Calculated properties

Formula  Symmetry  Case  Theory  Remark  Result
Ba<sub>2</sub>RuAlO<sub>6</sub>  No. 225  -  rev-vdW-DF2  not the ground state; doubtful: it includes the strain energy of another functional's geometry  formation energy per atom -2.52 eV atom⁻¹
ordered CaS<sub>0.5</sub>Se<sub>0.5</sub>  No. 166  uniaxially strained by -0.75% along [0001]  HSE06+BSE  -  refractive index at 589 nm including excitonic effects 2.491
LiAgAl<sub>2</sub>  No. 123  -  r²SCAN  -  D(E) averaged from about 0.2 eV below to about 0.2 eV above E<sub>F</sub> 0.282 states/eV per atom; average electron speed at the Fermi level 7.592 10⁵ m/s; Drude plasma energy ħω_p averaged over directions 6.199 eV; bare in-plane plasma frequency ω<sub>p</sub>,ab 6.801 eV; c-axis unscreened plasma energy 4.774 eV; ρ × λ (directional average) 12.87 10⁻¹⁶ Ω m²
HfPd  Pmma  -  r²SCAN  doubtful  a-axis lattice constant 4.540 Å; unit cell dimension b 3.187 Å
Pd<sub>2</sub>Cd<sub>5</sub>Ag  No. 65  -  DFT-LDA  without LO-TO splitting  maximum zone-center phonon frequency (no LO-TO splitting) 195 1/cm
NbTi2Mo3  Amm2  -  GGA-PBEsol  -  incompressibility 193 GPa
Hf<sub>4</sub>Cr  No. 87  lattice parameters set to Ta<sub>4</sub>Cr values  GGA-PBEsol  -  calculated bandgap energy 0.00 eV
CaMg3Se4  Cm  at 2 GPa  r²SCAN  -  ε<sub>s</sub> 10.4
MgBe<sub>2</sub>Se<sub>3</sub>  No. 9  -  r²SCAN  -  calculated minimum direct band gap 3.451 eV
MAX-phase Zr<sub>2</sub>InN  -  -1% (11-20) biaxial strain  GGA-PBEsol  -  calculated bandgap energy 0.00 eV
YTiN<sub>2</sub>  No. 166  -  GGA-PBEsol  -  incompressibility 225 GPa
LuGaO<sub>3</sub>  No. 155  lattice parameters set to ScGaO<sub>3</sub> values  DD-RSH-CAM+SOC  -  calculated minimum direct band gap 7.353 eV
Ba<sub>2</sub>Zn  No. 38  -  PET-OMat-S (machine-learned potential)  doubtful: it relaxed to a cell whose proportions differ from the given one's by over 8%  V/N 48.0 Å^3/atom
Li<sub>3</sub>CaRu<sub>2</sub>Ga<sub>6</sub>  No. 160  -  HSE  -  V/N 16.9 Å^3/atom
CePdSb  No. 194  -  r²SCAN  -  V/N 24.8 Å^3/atom
CeIr  No. 194  -  r²SCAN  without LO-TO splitting  maximum zone-center phonon frequency (no LO-TO splitting) 170 1/cm
Fr<sub>2</sub>TiCl<sub>6</sub>  No. 225  -  optB86b-vdW  -  V/N 30.3 Å^3/atom
Mn2AlB2 MAB phase  Cmmm  +2% uniaxial strain along [100]  r²SCAN  without LO-TO splitting  maximum zone-center phonon frequency (no LO-TO splitting) 896 1/cm
AlGeTe<sub>3</sub>  No. 162  -  DFT-LDA  without LO-TO splitting  maximum zone-center phonon frequency (no LO-TO splitting) 297 1/cm
ordered Ca<sub>0.8</sub>Sr<sub>0.2</sub>O  No. 87  -  GGA-PBEsol  -  incompressibility 110 GPa
TlGa<sub>3</sub>Al<sub>2</sub>Sb<sub>6</sub>  No. 156  -  SevenNet-0 (machine-learned potential)  -  formation energy per atom -0.10 eV atom⁻¹
chalcopyrite cadmium germanium arsenide  -  at 2 GPa  HSE  -  V/N 24.6 Å^3/atom
Cs<sub>4</sub>KNaAt<sub>6</sub>  No. 12  -  HSE  -  V/N 56.1 Å^3/atom
MgHfZnGa  Pmmm  on the lattice of MgTiZnGa  HSE  without LO-TO splitting  maximum zone-center phonon frequency (no LO-TO splitting) 334 1/cm